DFT results

crystal  space group  functional  remark  spin moment of Ir [μB]
HoIr  No. 221  revPBE  4f moments left out  0.00
BaIrO₃  No. 221  HSEsol  -  0.46
CaIrO₃  No. 63  PBE+D3  -  0.31
ZrIr  Pm-3m  OFR2  -  0.00